Within DFT-LDA, polar orthorhombic (Pca21) ZrO2 with Mg on 3.12% of the cation sites and compensating vacancies on 1.56% of the O sites ((111) film at -1% biaxial strain, one quasi-random Zr31MgO63 cell, uniform polarization reversal with the polar and spacer layers swapping roles) (remark: the same calculation in r2SCAN+rVV10 missed its lab check; real films switch at far lower fields) is found to have an intrinsic Ec from the steepest slope of the path (forward) of 9.5 MV/cm and a backward intrinsic coercive field (maximum-slope estimate from the switching path) of 7.6 MV/cm. An O atom (of a hydroxyl; neighbours In at 2.17 Å (which has 6 O), In at 2.29 Å (7 O), In at 2.31 Å (5 O); H at 0.979 Å; 0.98 Å from the defect) at interstitial H (charge -1; as a hydroxyl; nearest metals In at 2.4 Å, Ga at 2.5 Å, In at 2.5 Å, In at 2.7 Å and Ga at 3.0 Å) in In-Ga-O in the amorphous phase (In:Ga at. ratio 1:1) was studied in LAK on r2SCAN geometries (remark: such values missed their lab check; a learned potential made the glass; metals trap two of the electrons, and in HSE06 such forms are almost never as stable as charge +1; includes a lasting rearrangement of the glass), where its ¹⁷O NMR quadrupolar coupling parameter C_Q equals -5.67 MHz and its ηQ equals 0.43. The reaction Si-O + HF → Si-F + H-O of one molecule with one Si-O bond in a-Si4O5N2 (one typical bond, r = 1.59 Å, θ(Si–O–Si) = 128°, nearest neighbors of attacked Si: 4 O, of leaving O: 2 Si) was studied in r2SCAN+rVV10 (remark: a learned potential made the glass; the attacked bond doesn't fully break; a higher saddle may lie on the way), where its change in zero-point energy from the isolated gas molecule and empty glass to the transition state equals 0.01 eV. An In atom (bonded to 6 O at 2.11 to 2.28 Å) in amorphous 10:1:1 indium-gallium-zinc oxide (melt-quench model no. 3, without defects) was studied in HSE06 on r2SCAN geometries (remark: such values missed their lab check, which had only other elements; a learned potential made the glass), where its ¹¹⁵In NMR quadrupolar coupling parameter C_Q equals 72 MHz. Within ωB97M-V/C-PCM//B3LYP-D4 with no outer waters, the reduction [Sb(OH)6]⁻ + 2 H⁺ + 2 e⁻ → [Sb(OH)4]⁻ + 2 H2O in aqueous solution (remark: the same calculation in ωB97M-V/SMD missed its lab check) is found to have a standard half-cell reduction potential versus SHE of 0.31 V. Within HSE06-D3(BJ)//r2SCAN+rVV10, the reaction Al* + 3 F* + 2 CH4(g) → Al vacancy + AlF(CH3)2(g) + 2 HF(g) at a top Al atom (originally bonded to 5 F) on (11-20) surface of α-AlF3 (lateral cell area of 1.39 nm²) (remark: r2SCAN+rVV10 missed its lab check on which materials etch) is found to have a net reaction energy per atom removed of 7.44 eV. the transition state of the gas-phase oxidative addition Rh(hfac)(CO)2 + SiH4 → RhH(SiH3)(hfac)(CO)2 (singlet path; hfac: hexafluoroacetylacetonate) was studied in ωB97X-D3(BJ), where its magnitude of ν_imag equals 111 cm^-1 and its Hirshfeld charge of the first reactant fragment equals 0.00 e. MoCp(CO)2(NO) adsorbed on Mo(110) was studied in rev-vdW-DF2 (remark: some starts fell apart, so it may be short-lived), where its ΔZPVE on adsorption equals -0.07 eV, its net charge of the adsorbed species by Bader analysis equals -2.84 e, its adsorption-induced work function change at a coverage of one adsorbate per 1.75 nm² equals -0.53 eV and its maximum harmonic vibrational wavenumber of the adsorbate equals 3159 cm^-1. the gas-phase reaction CF3C(O)CCOH → OHCCCO + CF3 was studied in ωB97M-V//PBE0-D3(BJ) (remark: not checked against measurements), where its molar enthalpy of reaction at 298 K equals 309.6 kJ/mol. breakdown of CH3NCH already adsorbed on Si/Ti-terminated Ti5Si3(0001) into CH3* and HCN* was studied in RPBE//rev-vdW-DF2 (remark: its magnetic state may differ from rev-vdW-DF2's; the program warned about an electronic state), where its activation energy from the adsorbed reactant equals 1.10 eV. Within PBE0-D3(BJ)//ωB97X-D3(BJ), the gas-phase dissociative ionization e⁻ + Al(SiH3)Cl2 → AlCl2⁺ + SiH3 + 2 e⁻ (remark: not checked against measurements) is found to have an Eth (thermochemical, 0 K) of 10.85 eV. gaseous ZnEt(nBu) (name: butyl(ethyl)zinc) was studied in ωB97X-D3(BJ), where its Zn partial atomic charge (Hirshfeld) equals 0.47 e, its ethyl ligand charge (Hirshfeld) equals -0.24 e and its Hirshfeld charge on the butyl ligand equals -0.23 e. the tetragonal P42/nmc phase of HfO2 with Al (3.12% of cation sites) and Sc (3.12% of cation sites), charge-balanced by vacancies on 1.56% of the O sublattice (0 GPa, Hf30AlScO63 quasirandom supercell, single configuration) was studied in DFT-LDA (remark: not checked against measurements; the tetragonal cell is distorted, and is tetragonal only on average), where its shortest axis of the pseudocubic unit cell equals 5.010 Å, its intermediate pseudocubic lattice parameter equals 5.026 Å and its long-axis lattice parameter of the pseudocubic cell equals 5.101 Å. a (31-44) twin boundary in MoP with the WC structure was studied in DFT (PBEsol) (remark: not checked against measurements), where its grain boundary energy per unit area equals 1.631 J/m^2. Within HSE06 hybrid DFT, tetragonal (P42/nmc) HfO2 with Mn on 6.25% of the cation sites and compensating vacancies on 3.12% of the O sites (stress-free, one quasi-random Hf30Mn2O62 cell) (remark: the same calculation in r2SCAN+rVV10 missed its lab check; the tetragonal cell is distorted, and is tetragonal only on average) is found to have a mean static relative permittivity at constant strain of 27.6, a lowest principal low-frequency permittivity at constant strain, electronic plus ionic of 22.2, an ε2^S (static, ε1^S ≤ ε2^S ≤ ε3^S, principal values) of 26.4 and a largest principal low-frequency dielectric constant, clamped (fixed strain) of 34.1. A C atom (in CH3; bonded to 3 H, and to Si of the surface) of reacted AlMe2Cl (split into CH3AlCl2 (with Cl from the slab, with no bond to the surface) and CH3 (on Si)) on Si(100)-(2×1):Cl with Cl–Si–Si–Cl dimers (surface concentration Γ = 0.85 nm⁻²) was studied in HSE06 ΔSCF on r2SCAN+rVV10 geometries (remark: its lab check passed, but had no case like this; other products may be lower), where its EB(C 1s) (adsorbate-free surface E_vac = 0, calibrated to one experimental line) equals 289.50 eV.